First-principles data

Task: estimate the WC result for MgPd2O3 in C2/m (cell parameters taken from MgNi2O3).
Answer: density of states within about 0.4 eV of the Fermi level 0.408 states/eV per atom

Q: What does GGA-PBEsol give for MgSiPAs in I212121?
A: The volume is 22 Å³/atom.

Task: estimate the HSE06 result for Sn5Se7 in C2/m (remark: doubtful).
Answer: calculated smallest direct gap 0.431 eV

Task: estimate the GGA-PBEsol result for BaAg2AlS4 in I222.
Answer: lowest optical phonon at the zone centre (negative if imaginary) 46.71 cm⁻¹

Task: estimate the GGA-PBEsol result for CGeSi4 in Cm.
Answer: bulk modulus 111 GPa

Q: What does GGA-PBEsol give for RbMgAsBr5Cl in P1?
A: The transverse speed of sound in a polycrystal is 1.347 km/s and the elastic Debye temperature is 139.2 K.

Task: estimate the r²SCAN result for TiMo3 in Fm-3m.
Answer: density of states within about 0.2 eV of the Fermi level 0.782 states/eV per atom and mean Fermi velocity 5.700 10⁵ m/s

Q: What does vdW-DF2 give for La4Ga2Si5Ge in C2?
A: The density of states within about 0.4 eV of the Fermi level is 0.430 states/eV per atom.

Q: What does r2SCAN+rVV10 give for Sc2InAl3N6 in P3m1?
A: The volume is 10 Å³/atom.

Task: estimate the GGA-PBEsol result for CoMoN2 in P63mc.
Answer: net moment 0.2 μB/atom

Q: What does GGA-PBEsol give for YCuP2 in I-4m2?
A: The bulk modulus is 110 GPa.

Q: What does r²SCAN give for Na2LiAgBe4Sb4 in C2/m (remark: doubtful: this method may have relaxed the cell to another structure than the given one)?
A: The mean electron mass is 0.58 m_e.